Computed values

r2SCAN + spin-orbit coupling run on Y2Ru3Al (space group R-3m, no. 166) finished: magnetic anisotropy constant = 0.97 MJ/m³, magnetic anisotropy energy = 0.22 meV per magnetic atom, magnetic anisotropy field = 11 T, magnetic hardness parameter = 5.02, bound on the energy product = 10 kJ/m³